Calculated properties

PET-OMat-S (machine-learned potential) gives Nb3CoBi (P21/m) a cell volume per atom of 18.9 Å3/atom.
DFT-PBEsol predicts that a (100) slab of V3Ru5 (Pbam) (10.4-Å-thick slab) has an E_vac − E_F of 4.29 eV.
r²SCAN+D3(BJ)-ATM predicts that O-site S in Zr3Al2O (P4132) (1/4 substitution) has an energy of substitution of 2.45 eV.
DFT-r2SCAN gives ordered Hf0.8Zr0.2Co (P4/mmm) (remark: doubtful) a Debye temperature Θ_D from the average sound velocity of 348.4 K.
TASK gives Na2FeSe2 (Ibam) (remark: not the ground state) a max. atomic spin moment m_s of 3.508 μ_B.
PBEsol+DMFT gives LaRh2SiP (I4mm) a largest lasting magnetic moment of any d shell in the paramagnetic regime of 0.076 μ_B, a largest equal-time local magnetic moment of any d shell of 1.197 μ_B and a quasiparticle mass enhancement of 1.095.
PET-MAD-S 1.6 (machine-learned potential) predicts that WAs2 (C2/m) has a cell volume per atom of 17.1 Å3/atom.
DFT-HSE06 predicts that a 2D form of Na2TcI6 (R-3) (1L) (remark: doubtful: the cells may be in different spin or electronic states, so their differences needn't come from the stated change) has an E_vac − E_F of 6.36 eV.
DFT-r2SCAN predicts that InAl2NAs2 (Cm) has an E_f of -0.53 eV per atom.
rVV10 predicts that Hf2TaS4Se2 (P-3m1) has an elastic stiffness coefficient c33 of 46.87 GPa, an elastic stiffness coefficient c44 of 11.50 GPa and a VRH Poisson's ratio of 0.236.
DFT-HSE06 predicts that a neutral Se antisite on the Ta site in TaSe4 (C2/c) (30-atom host supercell, Se-rich regime) (remark: doubtful: it includes the strain energy of another functional's geometry) has an energy of formation of 2.73 eV.
SevenNet-0 (machine-learned potential) predicts that a neutral missing La atom in LaYO3 (lanthanum yttriate) (P-6m2) (relative to the pure elements, supercell of 30 atoms) has an energy of formation of 10.30 eV.
PET-MAD-S 1.6+D3(BJ) (machine-learned potential) predicts that a (100) slab of In3PAs2 (I-4m2) (6.4-Å-thick slab) has a surface formation energy of 0.79 J m⁻².
r²SCAN+rVV10 predicts that F-site O (site 1 of 2) in NaCoF3 (Cmcm) (1/18 substitution) (remark: doubtful) has an energy of substitution of 1.86 eV.
r²SCAN+D3(BJ)-ATM predicts that S-site I (site 3 of 3) in mohite (dicopper tin trisulfide) (1/18 substitution) has a total magnetization of the cell of 0.993 μ_B and a max. atomic spin moment m_s of 0.131 μ_B.
DFT-r2SCAN gives the (100) surface of CoPt4Ni4 (I4/mmm) (7.9 Å film) an electronic density of states near the Fermi level (within about 0.2 eV) of 0.791 states/eV per atom, a spin polarisation near the Fermi level of -62.32 % and a max. atomic spin moment m_s of 2.201 μ_B.